We ran optB88-vdW on a sheet of HfSn2Se6 (C2/m) (1 layer) and found that its CBM effective mass is 0.42 m_e.
We ran PBE on Sb substituting for Pb (next to 4 S and 2 Te) in Pb6S3SeTe2 (P2/m) (1 in 12) and found that its ΔE_sub is 1.28 eV.
When Ge substituting for P in B2NP (R3m) (1 in 7) is calculated with PBE (remark: doubtful: it includes the strain energy of another functional's geometry), the ΔE_sub is 2.93 eV.
When BiPd2BaAs (P4mm, #99) is calculated with PBEsol, the calculated electronic band gap is 0.00 eV.
When WNb (Cmme, #67) is calculated with PBEsol, the cell volume per atom is 16.5 Å3/atom.
When a thin film exposing the (100) face of ordered Ti0.5Zr0.5 (~8 Å slab cut parallel to {11-20} of the hexagonal parent structure, with Nb occupying the outermost Ti sites) is calculated with LDA, the average DOS within approximately ±0.2 eV of the Fermi level is 1.384 states/eV per atom.
When PdCoFe (I4mm, #107) is calculated with PBE, the average DOS within approximately ±0.2 eV of the Fermi level is 0.809 states/eV per atom, the mean Fermi velocity ⟨v_F⟩ is 3.041 10⁵ m/s, the spin polarization near E_F is -65.18 % and the highest spin magnetic moment among all atomic sites is 2.848 μB.
When VCrP2Se8 (C2) is calculated with r2SCAN+rVV10 (remark: doubtful: the gap is so narrow that the bands may be crossed or inverted), the calculated electronic band gap is 0.13 eV.